Simulation summary

* Ti5Al2C3 in R-3m, Sn substituting for Ti (site 3 of 3), 1 in 20: HSE06 electronic DOS in a window of about ±0.4 eV centered on the Fermi energy 0.246 states/eV per atom
* A-site-ordered perovskite LaFe₄Cu₃O₁₂, neutral antisite La on the Cu sublattice (La_Cu), cell size N_atoms = 40: OFR2 electronic DOS in a window of about ±0.4 eV centered on the Fermi energy 0.511 states/eV per atom, spin polarization near E_F -36.73 %, total magnetic moment per cell 22.46 μB, maximum local spin moment 2.702 μB
* tetragonal HfTi₅N₆ in P4/mmm, C substitutional on N (C_N) (site 3 of 4), site fraction 1/24: HSE06 electronic DOS in a window of about ±0.4 eV centered on the Fermi energy 0.309 states/eV per atom
* tetragonal Mg₂Sc₂Ir₄B in I4/mmm, Cd substitutional on Mg (Cd_Mg), site fraction 1/8: r2SCAN electronic DOS in a window of about ±0.4 eV centered on the Fermi energy 0.262 states/eV per atom
* orthorhombic V₂SeS in Pmc2₁: AM05 electronic DOS in a window of about ±0.4 eV centered on the Fermi energy 0.850 states/eV per atom
* hexagonal MoPt₅ in P6̄2m, neutral vacant Pt site (Va_Pt) (next to 2 Mo and 10 Pt), cell size N_atoms = 36: r²SCAN+SOC electronic DOS in a window of about ±0.4 eV centered on the Fermi energy 0.924 states/eV per atom
* rhombohedral PdPt₃Se₈ in R3̄: WC electronic DOS in a window of about ±0.4 eV centered on the Fermi energy 0.608 states/eV per atom
* Hf3Zr4N7 in R3, Se substituting for N (site 2 of 3), 1 in 14: SCAN electronic DOS in a window of about ±0.4 eV centered on the Fermi energy 0.335 states/eV per atom
* Ba2Zn6Sn3 in P31m: AM05 electronic DOS in a window of about ±0.4 eV centered on the Fermi energy 0.261 states/eV per atom
* tetragonal Y₂Zn₂Al in P4/mbm: PBEsol electronic DOS in a window of about ±0.4 eV centered on the Fermi energy 0.821 states/eV per atom, highest phonon frequency at q = 0 for the cell used in the calculation 222.8 cm⁻¹
* trigonal ZrIrAs in P31m, neutral vacant As site (Va_As) (next to 6 Ir and 3 Zr), cell size N_atoms = 27: r²SCAN+rVV10 electronic DOS in a window of about ±0.4 eV centered on the Fermi energy 0.424 states/eV per atom
* cubic CaAgZn₄ in F4̄3m, Sr substitutional on Ca (Sr_Ca), site fraction 1/4: WC electronic DOS in a window of about ±0.4 eV centered on the Fermi energy 0.380 states/eV per atom
* trigonal HfZrCN in P3m1: PBEsol electronic DOS in a window of about ±0.4 eV centered on the Fermi energy 0.233 states/eV per atom, modulus of rigidity (Hill average) 185.2 GPa, Hill Young's modulus E_H 447.6 GPa, elastic constant C11 496.6 GPa, elastic constant C12 129.3 GPa, elastic constant C13 145.1 GPa
* A15 Nb₃Pt in Pm3̄n, W substitutional on Nb (W_Nb), site fraction 1/24: MS-PBEl electronic DOS in a window of about ±0.4 eV centered on the Fermi energy 1.064 states/eV per atom
* C14 Laves phase ScTc₂ in P6₃/mmc: LDA electronic DOS in a window of about ±0.4 eV centered on the Fermi energy 0.941 states/eV per atom
* tetragonal ScNi₂Cu₄ in I4/mmm, Lu substitutional on Sc (Lu_Sc), site fraction 1/4: HSE06 electronic DOS in a window of about ±0.4 eV centered on the Fermi energy 0.375 states/eV per atom
* monoclinic Ba₂Sr₂Au₄AsP₃ in C2: r2SCAN electronic DOS in a window of about ±0.4 eV centered on the Fermi energy 0.202 states/eV per atom, ΔE_mix vs. I4̄m2 BaSrAu₂P₂ and I4̄m2 BaSrAu₂As₂ 1.547 meV per atom
* orthorhombic Ba₃Ag₈ in Immm, Pd substitutional on Ag (Pd_Ag) (site 1 of 4), site fraction 1/24: r²SCAN+rVV10 electronic DOS in a window of about ±0.4 eV centered on the Fermi energy 0.372 states/eV per atom
* monoclinic Si₅C in P2/m, neutral vacant C site (Va_C), cell size N_atoms = 48: r2SCAN electronic DOS in a window of about ±0.4 eV centered on the Fermi energy 0.147 states/eV per atom
* trigonal ZrNbTe₄ in P3̄m1, Ta substitutional on Nb (Ta_Nb), site fraction 1/4: r²SCAN+rVV10 electronic DOS in a window of about ±0.4 eV centered on the Fermi energy 0.458 states/eV per atom
* tetragonal AuAg₂S₂ in I4/mmm, Se substitutional on S (Se_S), site fraction 1/10: r²SCAN-L electronic DOS in a window of about ±0.4 eV centered on the Fermi energy 0.229 states/eV per atom
* monoclinic MgAg₂Zn₆ in C2/m: r2SCAN electronic DOS in a window of about ±0.4 eV centered on the Fermi energy 0.250 states/eV per atom
* monoclinic La₂ZnSi in P2₁/m, neutral C interstitial (Cᵢ), cell size N_atoms = 32: HISS electronic DOS in a window of about ±0.4 eV centered on the Fermi energy 0.650 states/eV per atom
* rhombohedral Mg₄Ag₃ in R3̄, neutral antisite Ag on the Mg sublattice (Ag_Mg) (next to 6 Ag and 2 Mg), cell size N_atoms = 28: LAK (remark: doubtful) electronic DOS in a window of about ±0.4 eV centered on the Fermi energy 0.291 states/eV per atom
* orthorhombic Fe₂IrZn in Cmmm, neutral vacant Zn site (Va_Zn), cell size N_atoms = 32: r2SCAN (remark: doubtful: it relaxed to a cell whose proportions differ from the given one's by over 8%) electronic DOS in a window of about ±0.4 eV centered on the Fermi energy 0.556 states/eV per atom, spin polarization near E_F -29.71 %, total magnetic moment per cell 52.62 μB, maximum local spin moment 3.155 μB
* hexagonal Zr₃Nb₂Sn₃ in P6₃/mcm, neutral vacant Nb site (Va_Nb), cell size N_atoms = 32: TM electronic DOS in a window of about ±0.4 eV centered on the Fermi energy 0.672 states/eV per atom
* Ni5Ga6 in C2/m, neutral Ni vacancy (site 2 of 3), 33-atom cell: r2SCAN electronic DOS in a window of about ±0.4 eV centered on the Fermi energy 0.401 states/eV per atom
* orthorhombic Ta₂Nb₃Ge in Cmmm: OFR2 electronic DOS in a window of about ±0.4 eV centered on the Fermi energy 0.871 states/eV per atom
* tetragonal Y₂RuNi₃P₄ in P4̄m2, neutral vacant P site (Va_P) (site 1 of 3), cell size N_atoms = 30: HSE06 electronic DOS in a window of about ±0.4 eV centered on the Fermi energy 0.344 states/eV per atom
* orthorhombic YPdGa₂ in Cmcm, Ge substitutional on Ga (Ge_Ga), site fraction 1/16: PBEsol electronic DOS in a window of about ±0.4 eV centered on the Fermi energy 0.388 states/eV per atom
* ZrV3C4 in R-3m, B substituting for C (next to 6 V), 1 in 16: PBEsol electronic DOS in a window of about ±0.4 eV centered on the Fermi energy 0.439 states/eV per atom
* rhombohedral Sr₂PdZnAl₆ in R3̄, In substitutional on Al (In_Al), site fraction 1/24: OFR2 electronic DOS in a window of about ±0.4 eV centered on the Fermi energy 0.287 states/eV per atom